PBEsol predicts that Sb substituting for S in β-HgS (F-43m) (1 in 16) has a substitution energy of 1.40 eV.
r2SCAN gives substitutional Ag on the Cu site (Ag_Cu) in FeInCu2Se4 (I-42m) (1/8 substitution) a substitution energy of 0.28 eV.
r2SCAN predicts that substitutional P on the O site (P_O) (site 1 of 3) in Ta4Ba5O15 (P-3m1) (1/15 substitution) has a substitution energy of 7.22 eV.
TM predicts that Pt substituting for Ta (site 1 of 3) in TaSe2 (P-6m2) (1 in 16) (remark: doubtful: it includes the strain energy of another functional's geometry) has a substitution energy of 1.97 eV.
LDA gives As substituting for Si in Mn5Si3-type Zr5Si3 (P63/mcm) (1 in 12) (remark: doubtful: it includes the strain energy of another functional's geometry) a substitution energy of -0.74 eV.
r2SCAN+D3(BJ) gives Cl substituting for S (next to 3 Ti) in TiMoS2Se2 (P3m1) (1 in 8) a substitution energy of -0.61 eV.
r2SCAN predicts that substitutional Ir on the Ta site (Ir_Ta) in rocksalt TaC (1/16 substitution) has a substitution energy of 4.55 eV.
HSE06 predicts that Zn substituting for Cd (site 1 of 2) in MgCdTe2 (Cm) (1 in 12) has a substitution energy of 0.04 eV.
PBEsol gives Sr substituting for Gd in GdVO4 (I41/amd) (1 in 6) a substitution energy of 4.24 eV.
HSE06 predicts that substitutional Ta on the Zr site (Ta_Zr) (site 2 of 2) in Zr2HfSc (Pnma) (1/16 substitution) has a substitution energy of 0.55 eV.
AM05 predicts that substitutional Ir on the Sr site (Ir_Sr) in cubic TiSrO3 (Pm-3m) (1/8 substitution) (remark: doubtful: it includes the strain energy of another functional's geometry) has a substitution energy of 11.86 eV.
LDA gives substitutional Al on the Cd site (Al_Cd) in Zn2Cd2SSe3 (Amm2) (1/8 substitution) (remark: doubtful: it includes the strain energy of another functional's geometry) a substitution energy of 0.11 eV.
optB88-vdW gives substitutional Y on the Ba site (Y_Ba) in CoBaSi2 (Pmmn) (1/8 substitution) (remark: doubtful: it includes the strain energy of another functional's geometry) a substitution energy of -0.04 eV.
WC predicts that substitutional Nb on the Ge site (Nb_Ge) (4-fold site) in Ge3N4 (I41/amd) (1/12 substitution) (remark: doubtful: it includes the strain energy of another functional's geometry) has a substitution energy of -0.54 eV.
PET-OMat-S (machine-learned potential) gives substitutional Cd on the Mo site (Cd_Mo) in MoP2 (Cmc21) (1/12 substitution) a substitution energy of 3.77 eV.
r2SCAN predicts that substitutional Au on the Co site (Au_Co) in Co4FeTi (F-43m) (1/16 substitution) (remark: doubtful) has a substitution energy of 1.11 eV.